| Compound | Space group | System | Method | Remark | Result |
|---|---|---|---|---|---|
| isolated neutral Si–Sc atom pair | - | lowest electronic state found, relative to the separated-atom limit | scalar-relativistic ωB97M-V | not checked against measurements | interaction energy ΔE_int at 1.6 Å 4.657 eV; interaction energy ΔE_int at 1.8 Å 1.047 eV; interaction energy ΔE_int at 2 Å -0.523 eV; interaction energy ΔE_int at 2.2 Å -1.237 eV |
| amorphous Ga-Zn oxide (Ga:Zn = 1:1) | - | Zn atom (bonded to 4 O; 3.78 Å from the defect) at an O vacancy holding one H (charge +1; as H on metal; the missing O was bonded to 2 Ga and 2 Zn; nearest metals Zn at 1.6 Å, Zn at 1.9 Å, Ga at 3.1 Å, Zn at 3.1 Å and Ga at 3.2 Å) | HSE06 on r²SCAN geometries | such values missed their lab check; a learned potential made the glass; includes a lasting rearrangement of the glass | C_Q(⁶⁷Zn) 14.6 MHz |
| α-quartz O2Si | - | copper interstitial, total magnetic moment 0 μB for q = +1 and 1 μB for q = 0 | r2SCAN meta-GGA | one charge is never the lowest (negative U); from an extrapolated curve; such values missed their lab check | E_rel (q = 0, from the q = +1 geometry) 1.71 eV |
| isolated neutral Be–Nb atom pair | - | lowest state found, impact parameter b = 0, vs. E_cm | scalar-relativistic ωB97M-V | not checked against measurements | r_min at 1 eV 1.754 Å; r_min at 3 eV 1.554 Å; r_min at 10 eV 1.261 Å; r_min at 30 eV 1.016 Å; r_min at 100 eV 0.765 Å; r_min at 300 eV 0.543 Å |
| subsurface interstitial H under the Ru/Si-terminated CsCl-type RuSi(110) surface | - | H adlayer at 9.6 at./nm² (7 at./cell), most weakly held atom buried at its energetically preferred site 2.15–4.3 Å down, rest of the layer still on the surface | RPBE on rescaled rev-vdW-DF2 geometries | the same calculation in rev-vdW-DF2 missed its lab check on pure metals | relative energy vs. surface H 1.58 eV |
| clean NiAl(110) slab | - | surface Al atom (bonded to 6 Ni and 3 Al, and to N of the adsorbate; 0.2 Å above the adsorbate-free surface's top heavy atom) beside intact adsorbed SiH2(NMe2)2, at a coverage of 1.08/nm² | RPBE ΔSCF on r²SCAN+rVV10 geometries | its lab check passed, but had no case like this | Al 2p3/2 binding energy shift relative to the substrate peak 0.41 eV |
| acetic acid adsorbed on bare Al(111) | - | coverage 0.91 per nm², intact | r²SCAN+rVV10 | some Bader basins are ill defined | adsorbate net charge from Bader analysis -1.67 e |
| Al–N(CH3)2 bond scission in Al(N(CH3)2)(Me-amd)* yielding Al(Me-amd)* + N(CH3)2* on CoAl(110) with Al/Co termination | - | Me-amd: N,N'-dimethylacetamidinate | r²SCAN+rVV10//rev-vdW-DF2 | the same calculation in rev-vdW-DF2 missed its lab check; the slab's lower magnetic state isn't used | intrinsic activation energy of the surface step, from the adsorbed reactant 0.58 eV |
| Ti2N | P42/mnm | Pt migration by the vacancy mechanism, on Ti's site, paired with a vacancy of Ti | optB86b-vdW on r²SCAN geometries | not checked against measurements; activation energies built on it missed their lab check | migration barrier within the (001) plane 2.14 eV; upper-bound activation energy for migration in three dimensions 2.21 eV; highest transition-state energy among the impurity hops, referenced to the ground-state impurity–vacancy complex 1.00 eV |
| gas-phase dissociative ionization e⁻ + Al(nPr)Cl2 → Al(nPr)Cl⁺ + Cl + 2 e⁻ | - | - | CCSD(T)//ωB97X-D3(BJ) | not checked against measurements | 0 K thermochemical threshold energy 11.69 eV |
| amorphous Si3N4 with 4.3 F and 4.3 NH per nm² | - | MoF6 adsorbed, 1.16 nm² cell, gas at 10 Pa | transition-state theory on optB88-vdW//r²SCAN+rVV10 | not checked against measurements; one patch of a glass that a learned potential made; the slab has a lower form | log10 θ_mol,eq (fractional, non-reactive) at 250 °C -10.0 |
| GaInO4Zn | P2/m | nitrogen-for-oxygen substitution, Ga and Zn ordered in rows, charge 0, spin 1/2, on the O site with 2 Ga and 2 Zn at a mean 2.03 Å, about Cs symmetry, nucleus: N with 2 Ga at 1.92 Å and 1 Zn at 1.98 Å, part of the defect and with the most spin | r²SCAN on HSE06 geometries | - | ¹⁴N nuclear quadrupole coupling constant 4.23 MHz; net unpaired spin inside the atomic Voronoi polyhedron 0.815 electrons |
| gaseous RuF(CO)3⁺ | - | singlet, cation of: tricarbonylfluororuthenium | ωB97X-D3(BJ) | - | stockholder (Hirshfeld) charge on Ru 0.69 e; stockholder (Hirshfeld) charge on F -0.25 e; min. signed Hirshfeld charge on one CO ligand 0.16 e; maximum Hirshfeld partial charge among the CO ligands 0.20 e |
| atomic O adsorbed on InP(100)-(2×2), ending in P dimers with one H each | - | coverage 0.72 per nm² | r²SCAN+rVV10 | a bond of the surface opens | slab deformation energy 0.69 eV; interaction energy of the deformed adsorbate and surface -6.11 eV; dispersion component of the adsorption energy from the nonlocal correlation functional -0.06 eV; ΔZPE of adsorption 0.09 eV; highest harmonic wavenumber of the adsorbate 990 cm^-1 |
| Y-substituted m-phase ZrO2 (P21/c) with an Y cation fraction of 6.25% and a compensating O-vacancy fraction of 1.56% | - | polar-phase (111) in-plane lattice, ε_∥ = +3%, this phase in its lowest-energy epitaxial orientation, single quasirandom Zr30Y2O63 supercell | DFT-LDA | not checked against measurements | shortest lattice parameter of the pseudocubic cell 4.975 Å; length of the middle pseudocubic axis 5.121 Å; longest pseudocubic axis 5.325 Å |
| (Gd, Nb) co-doped monoclinic HfO2 (P21/c) with 12.5% Gd and 12.5% Nb on the cation sites | - | stress-free, Hf24Gd4Nb4O64 SQS supercell, one configuration | r²SCAN+rVV10 | not checked against measurements | mean high-frequency relative permittivity 4.79 |
| substitutional Cl impurity at a lattice site 1.2 Å beneath the (110) surface of Rh | - | Cl shifts off the site during geometry optimization | rev-vdW-DF2 | this method missed its lab check on pure metals | E_f(Cl_Rh) vs. HCl(g) − 0.5 H2(g) and solid Rh -0.16 eV; solute segregation energy (zero at the corresponding site 5.2 Å deep, negative where this site is more stable) -3.46 eV |
| polar orthorhombic (space group No. 29) Hf0.5Zr0.5O2 with Ge on 3.12% of cation sites and uncompensated V_O on 3.12% of the O sublattice | - | σ = 0, Zr16Hf15GeO62 SQS (one configuration), monodomain, direction 1 = longest axis, direction 3 = +P defined from the fluorite structure | r²SCAN+rVV10 | not checked against measurements | piezoelectric constant e33 -1.54 C/m²; piezoelectric constant e31 -1.56 C/m²; piezoelectric constant e32 -1.78 C/m²; piezoelectric constant e15 -0.23 C/m²; piezoelectric constant e24 0.67 C/m² |
| N2OSi2 | Cmc21 | fluorine-for-oxygen substitution complexed with a nitrogen monovacancy, global-minimum configuration found for each charge state | HSE06 hybrid DFT | the supercell may bias an open shell's anisotropy; not checked against measurements | shift of the defect formation energy on -1.5% hydrostatic volume change, q = -1, Fermi level pinned at the valence band maximum -51 meV; shift of the defect formation energy on +1.5% hydrostatic volume change, q = -1, Fermi level pinned at the valence band maximum 60 meV; change in defect formation energy at -2% biaxial strain in the (001) plane for charge state -1, with the Fermi level at the VBM 36 meV; change in defect formation energy at +2% biaxial strain in the (001) plane for charge state -1, with the Fermi level at the VBM -35 meV; ΔE_f (q = -1, E_F = E_VBM) at -1% strain under uniaxial stress along [100] -47 meV; ΔE_f (q = -1, E_F = E_VBM) at +1% strain under uniaxial stress along [100] 33 meV |
| amorphous In-Ga-Zn oxide (In:Ga:Zn = 2:2:1) | - | Ga atom (bonded to 4 O; 2.80 Å from the defect) at interstitial H (charge -1; as a hydroxyl; nearest metals In at 2.6 Å, In at 2.6 Å, In at 2.7 Å, Ga at 2.8 Å and In at 2.8 Å) | r2SCAN meta-GGA | such values missed their lab check; a learned potential made the glass; it may ionize in a larger cell; metals trap two of the electrons, and in HSE06 such forms are almost never as stable as charge +1 | ⁷¹Ga quadrupolar coupling constant C_Q -14.2 MHz; η_Q 0.66 |
| perovskite-phase SrTiO3 | - | (110) film at -2% biaxial strain, space group Imm2, pseudocubic axes a ≤ b | PBEsol on r²SCAN+rVV10 geometries | this method missed its lab check | a-axis high-frequency permittivity ε_∞ 6.32; high-frequency relative permittivity ε_∞ in the b direction 6.32; c-axis electronic dielectric constant 6.32 |
| gas-phase reaction Si(OMe)3(Me-amd) → Si(OMe)2(Me-amd) + OMe | - | Me-amd: N,N'-dimethylacetamidinato | r²SCAN-D4//PBE0-D3(BJ) | not checked against measurements | bond dissociation enthalpy at 298 K 429.7 kJ/mol |
| gas-phase reaction Cd(NMe2)2 → CdH(NMe2) + MeN=CH2 | - | - | PBE0-D3(BJ) | not checked against measurements | one-step activation enthalpy at 298 K 170.7 kJ/mol; single-step entropy of the transition state relative to the reactants at 298 K and 1 bar -3 J/(mol K) |
| BCl3 on the bare copper (111) surface | - | associative (non-dissociative) adsorption at 1.14 nm⁻² | rev-vdW-DF2 | the same calculation in r2SCAN+rVV10 missed its lab check | adsorption energy (negative if bound) -0.41 eV |